Calculations on the gas-phase reaction MoO2Br2 + CH3SH → MoO2(CH3S)Br + HBr with PW6B95-D3(BJ)//ωB97X-D3(BJ) (remark: the same calculation in ωB97M-V missed its lab check on activation energies) yield an enthalpy of activation at 298 K (singlet pathway, from separated reactants) of 55.3 kJ/mol.
Calculations on the gas-phase silylation WOF4 + Si2Cl6 → WO(SiCl3)F3 + SiCl3F with PW6B95-D3(BJ)//ωB97X-D3(BJ) (remark: not checked against measurements) yield an enthalpy of activation at 298 K (singlet pathway, from separated reactants) of 144.1 kJ/mol.
With ωB97M-V//ωB97X-D3(BJ) (ωB97X-V for some structures), we obtain for the gas-phase reaction WH2(O)F2 + H2 → WH3(O)F + HF (remark: this method missed its lab check on activation energies) an enthalpy of activation at 298 K (singlet pathway, from separated reactants) of 112.0 kJ/mol.
With PBE0-D3(BJ)//ωB97X-D3(BJ), we obtain for the gas-phase protolysis Hf(CH3O)4 + N2H4 → Hf(NH2NH)(CH3O)3 + CH3OH (remark: the same calculation in ωB97M-V missed its lab check on activation energies; the saddle lies below the separated products) an enthalpy of activation at 298 K (singlet pathway, from separated reactants) of -0.5 kJ/mol.
Calculations on the gas-phase reaction Hf(CH3O)(MeCp)2(CH3) + SiH(NH2)3 → HfH(CH3O)(MeCp)(CH3) + Si(NH2)3(cyclo[C(CH3)CHCHCHCH]) (second reactant: a molecular model of a hydride on nitride; surface modeled: silicon nitride) with PBE0-D3(BJ)//ωB97X-D3(BJ) (remark: not checked against measurements; the saddle lies below the separated products; another of the model's groups binds in the highest saddle, which may lie too low) yield an enthalpy of activation at 298 K (singlet pathway, from separated reactants) of 147.3 kJ/mol.
With ωB97M-V//ωB97X-D3(BJ), we obtain for the reaction of BBr3 with SiH2Cl2 to form BBr2SiHCl2 and HBr in the gas phase (remark: not checked against measurements) an enthalpy of activation at 298 K (singlet pathway, from separated reactants) of 153.0 kJ/mol.
Calculations on the vapor-phase conversion of MoBr4 to Mo(CH3CH(CH3)O)Br3 by protonolysis with CH3CH(CH3)OH (byproduct HBr) with ωB97M-V//ωB97X-D3(BJ) (remark: this method missed its lab check on activation energies; the saddle lies below the separated products) yield an enthalpy of activation at 298 K (triplet pathway, from separated reactants) of -5.2 kJ/mol.
Calculations on the gas-phase reaction SiCl(CH3)3 + CH3CH2OH → Si(CH3)3(OCH2CH3) + HCl with ωB97M-V//ωB97X-D3(BJ) (remark: this method missed its lab check on activation energies) yield an enthalpy of activation at 298 K (singlet pathway, from separated reactants) of 86.1 kJ/mol.
Calculations on the abstraction SiH3N(CH3)2(g) + O(g) → SiH3N(CH2)(CH3)(g) + OH(g) with CCSD(T)//ωB97X-D3(BJ) (remark: the same calculation in ωB97M-V missed its lab check on activation energies) yield an enthalpy of activation at 298 K (triplet pathway, from separated reactants) of 10.1 kJ/mol.
Calculations on the gas-phase reaction WHCl5 + H2 → WH2Cl4 + HCl with ωB97M-V//ωB97X-D3(BJ) (remark: this method missed its lab check on activation energies; a lower saddle may exist) yield an enthalpy of activation at 298 K (singlet pathway, from separated reactants) of 86.6 kJ/mol.
Calculations on the gas-phase protolysis Hf(N(CH3)2)4 + CH3CH(CH3)OH → Hf(CH3CH(CH3)O)(N(CH3)2)3 + HN(CH3)2 with PBE0-D3(BJ)//ωB97X-D3(BJ) (remark: the same calculation in ωB97M-V missed its lab check on activation energies) yield an enthalpy of activation at 298 K (singlet pathway, from separated reactants) of -48.9 kJ/mol.
Calculations on the gas-phase protolysis Ti(N(CH3)2)2Cl2 + HCl → Ti(N(CH3)2)Cl3 + HN(CH3)2 with ωB97M-V//ωB97X-D3(BJ) (remark: this method missed its lab check on activation energies) yield an enthalpy of activation at 298 K (singlet pathway, from separated reactants) of -11.0 kJ/mol.
Calculations on the vapor-phase conversion of RhF6 to Rh(N(CH3)2)F5 by protonolysis with HN(CH3)2 (byproduct HF) with r²SCAN-D4//ωB97X-D3(BJ) (remark: the same calculation in ωB97M-V missed its lab check on activation energies) yield a ΔH‡ for the quartet channel at T = 298 K referenced to the isolated reactants of -56.0 kJ/mol.
With PW6B95-D3(BJ)//ωB97X-D3(BJ), we obtain for the gas-phase ligand exchange RuOF4 + SiCl4 → RuOClF3 + SiCl3F (remark: not checked against measurements) an enthalpy of activation at 298 K (singlet pathway, from separated reactants) of 53.1 kJ/mol.
With PW6B95-D3(BJ)//ωB97X-D3(BJ), we obtain for the gas-phase abstraction Mo(PhMe)2 + OH → Mo(cyclo[C(CH2)CHCHCHCHCH])(PhMe) + H2O (remark: the same calculation in ωB97M-V missed its lab check on activation energies) an activation enthalpy ΔH‡ at 298 K for the doublet pathway from isolated reactants of -81.4 kJ/mol.
With CCSD(T)//ωB97X-D3(BJ), we obtain for the gas-phase reaction RhCl3 + CH3SH → Rh(CH3S)Cl2 + HCl (remark: the same calculation in ωB97M-V missed its lab check on activation energies; a ground state's spin is unsure; its basis overbinds saddles with such heavy atoms, so the barrier is probably too low) an enthalpy of activation at 298 K (triplet pathway, from separated reactants) of -62.5 kJ/mol.
With r²SCAN-D4//ωB97X-D3(BJ), we obtain for the formation of SiF3 and SiCl3F from SiF4 and SiCl3 via gas-phase abstraction (remark: the same calculation in ωB97M-V missed its lab check on activation energies) an activation enthalpy ΔH‡ at 298 K for the doublet pathway from isolated reactants of 114.1 kJ/mol.
Calculations on the gas-phase silylation Mo(CH2CHCH2)Cp(CO)2 + Si2Cl6 → Mo(SiCl3)Cp(CO)2 + SiCl3CH2CHCH2 with PW6B95-D3(BJ)//ωB97X-D3(BJ) (remark: not checked against measurements) yield an enthalpy of activation at 298 K (singlet pathway, from separated reactants) of 165.5 kJ/mol.
Calculations on the gas-phase abstraction Rh(EtCp)(cod) + H → Rh(cyclo[CH2CH2CHCHCH2CHCHCH])(EtCp) + H2 (cod: 1,5-cyclooctadiene) with r²SCAN-D4//ωB97X-D3(BJ) (remark: the same calculation in ωB97M-V missed its lab check on activation energies) yield an activation enthalpy ΔH‡ at 298 K for the doublet pathway from isolated reactants of -19.4 kJ/mol.
With ωB97M-V//ωB97X-D3(BJ), we obtain for the gas-phase silylation Ni(CH2CHCH2)Cp + SiHCl3 → Ni(SiCl3)Cp + CH3CHCH2 (remark: not checked against measurements; part of the path wasn't followed, so the barrier may be higher) an enthalpy of activation at 298 K (singlet pathway, from separated reactants) of 53.1 kJ/mol.
With r²SCAN-D4//ωB97X-D3(BJ), we obtain for the gas-phase silylation Sc(Me-amd)Cp2 + SiH4 → Sc(Me-amd)(SiH3)Cp + CpH (Me-amd: N,N'-dimethylacetamidinate) (remark: not checked against measurements; the saddle lies below the separated products) an enthalpy of activation at 298 K (singlet pathway, from separated reactants) of 155.9 kJ/mol.
Calculations on the gas-phase reaction WCl4I + HI → WCl3I2 + HCl with ωB97M-V//ωB97X-D3(BJ) (remark: this method missed its lab check on activation energies; strong spin-orbit coupling is left out) yield an activation enthalpy ΔH‡ at 298 K for the doublet pathway from isolated reactants of 23.8 kJ/mol.
With PBE0-D3(BJ)//ωB97X-D3(BJ), we obtain for the exchange reaction SiH2F2(g) + AlH3(g) → SiH3F(g) + AlH2F(g) (remark: not checked against measurements) an enthalpy of activation at 298 K (singlet pathway, from separated reactants) of -18.2 kJ/mol.
Calculations on the gas-phase reaction CH2CHNCCH2 → CH2CNH + C2H2 with optB88-vdW//PBE0-D3(BJ) (remark: the same calculation in ωB97M-V missed its lab check on main-group barriers) yield an activation enthalpy of an individual reaction step at 298 K of 317.9 kJ/mol.
Calculations on the gas-phase oxidative addition Mo(EtCp)2 + HCl → MoH(EtCp)2Cl with ωB97M-V//ωB97X-D3(BJ) (remark: this method missed its lab check on activation energies) yield an enthalpy of activation at 298 K (triplet pathway, from separated reactants) of 6.0 kJ/mol.
Calculations on the exchange reaction PtCl2(CO)2(g) + Al(C2H5)3(g) → Pt(C2H5)Cl(CO)2(g) + Al(C2H5)2Cl(g) with PW6B95-D3(BJ)//ωB97X-D3(BJ) (remark: not checked against measurements) yield an enthalpy of activation at 298 K (singlet pathway, from separated reactants) of -13.8 kJ/mol.
With PBE0-D3(BJ)//ωB97X-D3(BJ), we obtain for the exchange reaction TiH3F(g) + SiH4(g) → TiH4(g) + SiH3F(g) (remark: not checked against measurements; the saddle lies below the separated products) an enthalpy of activation at 298 K (singlet pathway, from separated reactants) of 89.4 kJ/mol.
Calculations on the formation of SiH2N(CH3)2 and CHF3 from SiH3N(CH3)2 and CF3 via gas-phase abstraction with ωB97M-V//ωB97X-D3(BJ) (remark: this method missed its lab check on activation energies) yield an activation enthalpy ΔH‡ at 298 K for the doublet pathway from isolated reactants of 10.6 kJ/mol.
With r²SCAN-D4//ωB97X-D3(BJ), we obtain for the exchange reaction BCl(CH2CH3)2(g) + Zn(C2H5)2(g) → B(CH2CH3)3(g) + Zn(C2H5)Cl(g) (remark: not checked against measurements) an enthalpy of activation at 298 K (singlet pathway, from separated reactants) of -1.7 kJ/mol.
With ωB97M-V//ωB97X-D3(BJ), we obtain for the gas-phase abstraction Rh(EtCp)(chd) + OH → Rh(cyclo[CH2CHCHCHCHCH])(EtCp) + H2O (chd: 1,3-cyclohexadiene) (remark: this method missed its lab check on activation energies; part of the path wasn't followed, so the barrier may be higher) an activation enthalpy ΔH‡ at 298 K for the doublet pathway from isolated reactants of -64.2 kJ/mol.
With PBE0-D3(BJ)//ωB97X-D3(BJ), we obtain for the gas-phase reaction SiH2Cl2 + CH3CH2OH → SiHCl2OCH2CH3 + H2 (remark: the same calculation in ωB97M-V missed its lab check on activation energies) an enthalpy of activation at 298 K (singlet pathway, from separated reactants) of 95.8 kJ/mol.
With ωB97M-V//ωB97X-D3(BJ), we obtain for the gas-phase abstraction Ru(C6H6)(chd) + Br → Ru(cyclo[CH2CHCHCHCHCH])(C6H6) + HBr (chd: 1,3-cyclohexadiene) (remark: this method missed its lab check on activation energies; the saddle lies below the separated products) an activation enthalpy ΔH‡ at 298 K for the doublet pathway from isolated reactants of -21.5 kJ/mol.